r²SCAN run on Al3Sc (scandium trialuminide) (space group Pm-3m, no. 221), L12 structure, under a constant hydrostatic pressure of 4 GPa, in tension along [100], other stresses relaxed, stress and strain counted from the hydrostatic state finished: length of the most stretched Al–Al bond at 12.5% tensile strain = 3.008 Å